DFT results

Within PET-OMat-S (machine-learned potential), Nb substituting for Ti (site 2 of 3) in Ti5Ru6Zn (C2/m) (1 in 10) is found to have a ΔE_sub of 0.60 eV.
Within GGA-PBEsol, the (110) surface of Sc2FePt (P4/mmm) (11.2 Å film) is found to have an E_vac − E_F of 4.00 eV.
CsOsF6 (R-3m) was studied in SevenNet-0 (machine-learned potential), where its volume equals 19.5 A^3/atom.
MgSc3Pt2 intermetallic (No. 26) was studied in r²SCAN, where its a equals 4.414 Å, its b-axis lattice constant equals 8.152 Å and its lattice parameter c equals 6.674 Å.
Zn replacing Mg (next to 4 Ag and 4 Mg) in Mg2LaAg intermetallic (No. 216) (1 out of 16) was studied in HSE, where its mean density of states in a window of roughly ±0.4 eV centred on E_F equals 0.496 states/eV per atom.
Within r²SCAN+rVV10, Ni replacing Mg (site 1 of 2) in magnesium scandium oxide (Mg3Sc9O2) (No. 164) (1 out of 6) is found to have a mean density of states in a window of roughly ±0.4 eV centred on E_F of 0.893 states/eV per atom.
A nanosheet of iridium tin sulfide (IrSnS4) (No. 10) (2 ML) was studied in r²SCAN+rVV10, where its IP equals 5.93 eV.
Within PET-OMAD-S (machine-learned potential), AgSb3 (R-3m) is found to have a formation energy of 0.09 eV atom⁻¹.
A nanosheet of Cu2STe (No. 99) (1L) was studied in rev-vdW-DF2 (remark: doubtful), where its mean density of states in a window of roughly ±0.2 eV centred on E_F equals 0.523 states/eV per atom.
HfZr5S2Se10 (P1) was studied in HSE06+D3, where its mixing energy relative to Zr3SSe5 and Hf3SSe5 in the P31m structure equals 0.424 meV per atom.
Within HSE, the (110) surface plane of Ni3Cu7 intermetallic (No. 12) (d_slab = 10.2 Å) is found to have a calculated bandgap energy of 0.00 eV.
Within HSEsol, YBiO2I2 (P4mm) is found to have a calculated lowest direct band-gap energy E_dir of 3.075 eV and a reciprocal of the direction-averaged inverse hole effective mass of 0.608 m_e.
Mg2Zn3S2Te3 (No. 160) was studied in r²SCAN, where its reciprocal of the direction-averaged inverse hole effective mass equals 0.330 m_e.
Mg4GaSn5 intermetallic (No. 123) was studied in r²SCAN+rVV10, where its volume equals 23.1 A^3/atom.
Within r²SCAN+D3(BJ)-ATM, V2Ti2O7 (C2/m) is found to have a magnetic moment of 0.36 Bohr magnetons per atom.
Zn replacing Mn in MnFe4 intermetallic (No. 166) (1 out of 7) was studied in optPBE-vdW, where its mean density of states in a window of roughly ±0.4 eV centred on E_F equals 1.110 states/eV per atom, its spin polarization around the Fermi energy equals 35.65 %, its net spin magnetic moment per cell equals 62.8 μ_B and its maximum spin magnetic moment on a single atom equals 2.089 μ_B.
A neutral Mg vacancy (8-fold site) in Mg4Y5Ag intermetallic (No. 123) (pure-element reservoirs, 40-atom supercell) was studied in r²SCAN, where its formation energy equals 1.74 eV.
MgRuCo2C (P4/mmm) was studied in r²SCAN, where its mean density of states in a window of roughly ±0.4 eV centred on E_F equals 0.701 states/eV per atom, its spin polarization around the Fermi energy equals -62.32 % and its maximum spin magnetic moment on a single atom equals 1.169 μ_B.
The (110) surface plane of zinc dioxide (No. 205) (d_slab = 6.9 Å) was studied in mTASK, where its electron affinity equals 2.32 eV.
Within vdW-DF2, a nanosheet of indium gallium selenide (InGaSe2) (No. 25) (1L) is found to have an electron affinity of 5.28 eV.
The (010) surface plane of magnesium zinc selenide (MgZnSe2) (No. 26) (d_slab = 14.2 Å) was studied in GGA-PBEsol, where its IP equals 5.95 eV.
Within GGA-PBEsol, the (111) surface of EuTl3 (Pm-3m) (8.2 Å film) is found to have an E_vac − E_F of 3.45 eV.
The (11-20) surface plane of FeCo4Ni2 intermetallic (No. 160) (d_slab = 6.1 Å) was studied in DFT-LDA, where its magnetic moment equals 1.54 Bohr magnetons per atom.
Within PET-OMat-S (machine-learned potential), a neutral O vacancy in PuO (R-3m) (28-atom cell, Pu-rich) (remark: doubtful) is found to have a formation energy of 0.57 eV.